Calculated properties

compound & space group & method & result & lab value \\
\hline
Ba2RhCu & P63/mmc & r2SCAN+rVV10 & density ρ 5.31 g/cm3; energy relative to competing phases -28 meV atom⁻¹; cohesive energy Ec 3.76 eV per atom; DOS at EF 0.31 per eV per atom & - \\
ZrTaSi & I4/mmm & PBEsol & density ρ 9.38 g/cm3; energy relative to competing phases 18 meV atom⁻¹; DOS at EF 0.48 per eV per atom & - \\
HgCrO4 & Cmcm & r2SCAN & density ρ 5.84 g/cm3; energy relative to competing phases -20 meV atom⁻¹; cohesive energy Ec 3.87 eV per atom & HgCrO4 (P21/c): density = 6.14 g/cm³ \\
AgIn5Se8 & P-42m & r2SCAN+rVV10 & density ρ 5.50 g/cm3; energy relative to competing phases 5 meV atom⁻¹; cohesive energy Ec 3.33 eV per atom & - \\
Sr8PbY3Cu8Nb4O32 & Immm & r2SCAN & density ρ 6.15 g/cm3; energy relative to competing phases 32 meV atom⁻¹; cohesive energy Ec 5.65 eV per atom; DOS at EF 0.11 per eV per atom & - \\
MgAl2S4 & Pnma & r2SCAN & density ρ 2.55 g/cm3; energy relative to competing phases -31 meV atom⁻¹; cohesive energy Ec 4.36 eV per atom & - \\
BiGaTeO6 & P-31c & r2SCAN & density ρ 7.21 g/cm3; energy relative to competing phases -19 meV atom⁻¹; cohesive energy Ec 4.20 eV per atom & - \\
Hf24PbSi15 & Imm2 & r2SCAN & density ρ 11.17 g/cm3; energy relative to competing phases 34 meV atom⁻¹; cohesive energy Ec 6.41 eV per atom; DOS at EF 0.61 per eV per atom & - \\